{"compound": "ZnGa₆SiN₈", "space_group": "#111", "method": "r²SCAN+D3(BJ)-ATM", "remark": "doubtful", "directional harmonic mean hole mass ⟨1/mh*⟩⁻¹ [m0]": 0.999}
{"compound": "Ba₄Zr₃PbO₁₂", "space_group": "#229", "method": "PBEsol", "atomic volume [Å³/atom]": 14.8}
{"compound": "Li₂NaInI₄", "space_group": "#10", "method": "MVS", "calculated bandgap energy [eV]": 2.44}
{"compound": "LiCu₂VSe₃S", "space_group": "#8", "method": "PET-OMat-S (machine-learned potential)", "S-wave velocity of the polycrystalline material [km/s]": 1.657, "θD^el [K]": 192.3}